tetragonal Zn2RhCu in P4mm, tetragonal by PET-OMat-S (machine-learned potential) → frequency of the lowest Γ-point optical mode (negative values denote imaginary frequencies) 125.0 cm⁻¹
hexagonal ReIr3 in P63/mmc, hexagonal by DFT-r2SCAN → frequency of the lowest Γ-point optical mode (negative values denote imaginary frequencies) 88.67 cm⁻¹